Calculated properties

Compound  Space group  Functional  Barrier to splitting adsorbed NH3 in RPBE [eV]  Barrier to splitting gaseous NH3 in RPBE [eV]  Energy of NH3's fragments side by side in RPBE [eV]  Transition-state energy for splitting NH3 in RPBE [eV]  Adsorption energy of whole NH3 in RPBE [eV]
(101)-oriented Re2P surface  Pnma, no. 62  RPBE  1.27  0.44  -0.91  0.44  -0.83